Formula  Symmetry  Case  Theory  Remark  Result
(100) Ba2CdBi2 surface  Cmc21  film 7.5 angstroms in thickness  MACE-MPA-0 (machine-learned potential)  -  surface energy 0.51 J/m2
(11-20) ordered Ga0.5Al0.5Bi surface  R3m  film 9.0 angstroms in thickness  N12  doubtful: it includes the strain energy of another functional's geometry  surface energy 0.33 J/m2
(110) Cs3CoH6 surface  Fm-3m  film 6.2 angstroms in thickness  r²SCAN  -  surface energy 0.28 J/m2
(110) Lu2Zr2O7 surface  C2/m  film 10.9 angstroms in thickness  PBEsol  -  calculated band gap 3.48 eV
LaIrSn  P31m  Sn-site Zn, substituted fraction x = 1/9  r²SCAN  -  substitution energy 0.97 eV
BaO6Br2  C2/c  neutral Br-site vacancy, calculated in a cell of 36 atoms  PBEsol  -  net spin moment of the cell 1 μB; largest spin moment on one atom 0.305 μB
Fe5Ir4  I4/mmm  -  MACE-MPA-0 (machine-learned potential)  -  formation energy 0.00 eV/atom
Ta10Ge7  P-31m  (10-10) surface, 13.4 Å film  r2SCAN-L  -  work function 4.62 eV
Mg9In4  I4/m  neutral In vacancy, 39-atom cell  r2SCAN+SOC  -  density of states within about 0.4 eV of the Fermi level 0.376 states/eV per atom
Li4AgCu  Amm2  -  PBEsol  -  density of states within about 0.4 eV of the Fermi level 0.347 states/eV per atom
TiTaNb3  C2/m  -  SG4  -  density of states within about 0.2 eV of the Fermi level 1.542 states/eV per atom
CoPtNi2Al4  I4/mmm  neutral Pt on the Ni site, 32-atom host supercell, chemical potentials taken from the elemental phases  HSE06  doubtful: it includes the strain energy of another functional's geometry  formation energy -0.85 eV